First-principles data

| compound | symmetry | theory | result |
|---|---|---|---|
| orthorhombic Lu₂In | Pnma, No. 62 | r²SCAN | density 9.79 g/cm³; decomposition energy (negative if stable) 6 meV atom⁻¹; atomization energy per atom 4.09 eV/atom; Fermi-level density of states 0.86 per eV per atom |
| tetragonal YIr₂In₇ | I4/mmm, No. 139 | r²SCAN | density 9.39 g/cm³; decomposition energy (negative if stable) 13 meV atom⁻¹; atomization energy per atom 3.93 eV/atom; Fermi-level density of states 0.47 per eV per atom |
| tetragonal Fe₂BeGa | I4/mmm, No. 139 | r²SCAN | density 6.92 g/cm³; decomposition energy (negative if stable) 60 meV atom⁻¹; atomization energy per atom 4.09 eV/atom; Fermi-level density of states 0.51 per eV per atom |
| NaLaZr2O6 | R3 | r²SCAN+rVV10 | density 5.43 g/cm³; atomization energy per atom 6.94 eV/atom |
| LiCd2Te2F13 | P1 | r²SCAN+D4 | density 4.65 g/cm³; decomposition energy (negative if stable) 46 meV atom⁻¹ |
| Mg13Ni2Sn2 | Immm | r²SCAN | density 3.13 g/cm³; decomposition energy (negative if stable) 68 meV atom⁻¹; atomization energy per atom 2.31 eV/atom; Fermi-level density of states 0.38 per eV per atom |
| CuBrCl5 | P-1 | PBE | density 2.05 g/cm³; decomposition energy (negative if stable) 25 meV atom⁻¹; atomization energy per atom 1.96 eV/atom |
| rhombohedral Ba₂Mg₁₅Al₂ | R-3m, No. 166 | r²SCAN | density 2.37 g/cm³; decomposition energy (negative if stable) 26 meV atom⁻¹; atomization energy per atom 2.01 eV/atom; Fermi-level density of states 0.32 per eV per atom |